Calculated properties

C11H11NO4 (P-1) by r²SCAN+rVV10 → theoretical band gap 2.29 eV
Rh2Se3 (P-31c) by DFT-r2SCAN → average Bader volume of Rh 15.5 Å^3, average Bader volume of Se 22.6 Å^3
Mg4Pd (I41/a) by DFT-r2SCAN → real part of the dielectric constant at a wavelength of 633 nm -24, imaginary part of the dielectric constant at a wavelength of 633 nm 10
monoclinic C12H10CrO6 (No. 4) by r²SCAN+rVV10 → effective electron mass in the b direction 7.1 m_0, electron effective mass m* along a direction tilted 7° from the reciprocal axis a* 29 m_0
monoclinic Cs1 Na1 S3 Ti1 (No. 15) by r²SCAN+rVV10 shifted to the HSE06 gap → zero-frequency electronic refractive index 2.28, ε_inf 5.18, real refractive index (589 nm) 2.54, Δn(λ → ∞) 0.223, refractive-index anisotropy at 589 nm 0.426, threshold energy for direct absorption of 1 per micrometer 2.33 eV
tetragonal Ca1 Cu2 Sb2 (No. 139) by DFT-r2SCAN → total DOS at the Fermi energy calculated with SOC 0.42 per eV per atom
monoclinic Cl2 I1 N1 Y2 (No. 12) by r²SCAN+rVV10 → energy above the ground-state hull 41 meV atom⁻¹, cohesive energy 5.16 eV atom⁻¹, volumetric mass density 3.95 g cm⁻³, E_form (SOC) -2.231 eV atom⁻¹
Na3TmBi2S6 (C2/m) by DFT-HSE06 (remark: 4f levels left out) → theoretical band gap 2.72 eV
SrCa8Bi6 (R-3) by r²SCAN+rVV10 → theoretical smallest direct gap 1.27 eV, theoretical SOC-corrected band gap 0.97 eV
stillwellite-type LaGeBO5 (No. 144) by DFT-r2SCAN → enthalpy of formation -2.78 eV atom⁻¹
orthorhombic Na2 O4 Si1 Zn1 (No. 33) by DFT-r2SCAN → band gap pressure coefficient 48.1 meV/GPa, theoretical ∂Eg/∂(ln V) -3.66 eV, theoretical volume deformation potential of the minimum direct band gap -3.72 eV, bulk modulus (K) 76.2 GPa
Pd7Bi2SbAs2 (I4/mmm) by DFT-r2SCAN → magnitude of the Sb quadrupole coupling constant 157 MHz, highest nuclear quadrupole resonance frequency of antimony 47.1 MHz, electric field gradient Vzz at As -8.71 ×10²¹ V/m², quadrupole asymmetry parameter for arsenic 0.01, magnitude of the As quadrupole coupling constant 65.5 MHz, highest nuclear quadrupole resonance frequency of arsenic 32.8 MHz
monoclinic Ac1 Br8 Pb2 Tl1 (No. 10) by r²SCAN+rVV10 → closest Pb–Br contact distance 2.95 Å, closest Ac–Br contact distance 3.02 Å, closest Tl–Br contact distance 3.23 Å
monoclinic As1 Rh2 Sb1 Ti2 (No. 6) by r²SCAN shifted to the HSE06 gap → zero-frequency electronic refractive index 3.93, ε_inf 15.4, real refractive index (589 nm) 4.89, Δn(λ → ∞) 0.006, refractive-index anisotropy at 589 nm 0.041, threshold energy for direct absorption of 1 per micrometer 2.10 eV
monoclinic Sb1 Se2 (No. 12) by r²SCAN+rVV10 → Sb 5s orbital occupancy per atom 1.9, occupied Sb 5s band centre relative to the VBM -8.37 eV, Sb 5p orbital occupancy per atom 2.5, Se 4p orbital occupancy per atom 4.3, occupied Se 4p band centre relative to the VBM -2.74 eV
Ca2Pt3ZnGe4 (P-4m2) by DFT-r2SCAN → Ca 3d PDOS at EF (states/eV/Ca atom) 0.32, Pt 5d PDOS at EF (states/eV/Pt atom) 0.30, Zn 3d PDOS at EF (states/eV/Zn atom) 0.017, Ge 4s PDOS at EF (states/eV/Ge atom) 0.059, Ge 4p PDOS at EF (states/eV/Ge atom) 0.43